Simulation summary

aqueous-phase [Cr(C₆H₅O₇)(OH)(H₂O)₂]−, octahedral, quartet, ligand bound by 1 alcohol O and 2 carboxyl O, protonated at carboxyl O; ligand, in any protonation state: citrate; B3LYP-D4/C-PCM with no outer waters; bond length between Cr and the ligand's alcohol O: 1.918 Å; shortest Cr–O(carboxyl) bond length: 1.976 Å; length of the longest chromium–carboxyl oxygen bond: 2.008 Å; bond length R(Cr–OH): 1.906 Å; minimum Cr–O(H2O) bond distance: 2.083 Å; greatest chromium–oxygen bond length to an aqua ligand: 2.094 Å
aqueous [Cr(C₄H₃O₆)(H₂O)₃] complex, octahedral, quartet, ligand bound by 1 alcohol O and 2 carboxyl O, protonated at alcohol O; ligand, in any protonation state: L-tartrate; B3LYP-D4/C-PCM with no outer waters; bond length between Cr and the ligand's alcohol O: 1.877 Å; Cr-O(carboxy) bond length: 1.959 Å; minimum Cr–O(H2O) bond distance: 2.060 Å; greatest chromium–oxygen bond length to an aqua ligand: 2.090 Å